{"compound": "Hf₂HgZnLa₂As₆", "space_group": "Pm", "method": "DFT-LDA", "remark": "doubtful: it includes the strain energy of another functional's geometry", "formation enthalpy [eV atom⁻¹]": -0.85}
{"compound": "HfZrTiSe6", "space_group": "Cm", "method": "HSE06+D3(BJ)", "formation enthalpy [eV atom⁻¹]": -1.44}
{"compound": "Cu₃Rh₂", "space_group": "R3̄m", "method": "GGA-PBEsol", "formation enthalpy [eV atom⁻¹]": 0.27}
{"compound": "V5Cu", "space_group": "Cmmm", "method": "PET-OMat-S (machine-learned potential)", "formation enthalpy [eV atom⁻¹]": 0.06}
{"compound": "BiSeO", "space_group": "I4/mmm", "method": "GGA-PBEsol", "formation enthalpy [eV atom⁻¹]": -0.83}
{"compound": "SnThK₂S₄", "space_group": "P2/m", "method": "PET-MAD-S 1.6+D3(BJ) (machine-learned potential)", "formation enthalpy [eV atom⁻¹]": -1.68}
{"compound": "Zn₃AuCdRh", "space_group": "I4/mmm", "method": "SOGGA", "formation enthalpy [eV atom⁻¹]": -0.21}
{"compound": "Sc2NiSb", "space_group": "Amm2", "method": "r²SCAN+rVV10", "formation enthalpy [eV atom⁻¹]": -0.74}
{"compound": "Al₈Zr₃Y", "space_group": "R3m", "method": "SOGGA", "formation enthalpy [eV atom⁻¹]": -0.53}
{"compound": "PbZnCu₂S₄", "space_group": "I4̄2m", "method": "DFT-LDA", "remark": "doubtful: it includes the strain energy of another functional's geometry", "formation enthalpy [eV atom⁻¹]": -0.45}
{"compound": "KTlS5", "space_group": "Cm", "method": "GGA-PBEsol", "formation enthalpy [eV atom⁻¹]": -0.38}
{"compound": "GaCuV₂", "space_group": "Pmmm", "method": "r2SCAN meta-GGA", "formation enthalpy [eV atom⁻¹]": -0.13}
{"compound": "GaAlCu₂Cl₈", "space_group": "C2", "method": "r2SCAN meta-GGA", "formation enthalpy [eV atom⁻¹]": -1.26}
{"compound": "PbMnO₃", "space_group": "R3̄", "method": "HSE06 hybrid DFT", "remark": "doubtful: it relaxed to a cell whose proportions differ from the given one's by over 8%", "formation enthalpy [eV atom⁻¹]": -1.49}
{"compound": "GaY₂Sb₄", "space_group": "P4̄m2", "method": "HSE06 hybrid DFT", "formation enthalpy [eV atom⁻¹]": -0.75}
{"compound": "Na₂RbCsSe₂", "space_group": "P4mm", "method": "GGA-PBEsol", "formation enthalpy [eV atom⁻¹]": -1.09}